First-principles data

compound & case & method & relative enthalpy ΔH (vs. diamond structure) [meV atom⁻¹] \\
\hline
4H-germanium & at 8 GPa & rSCAN & 10.69 \\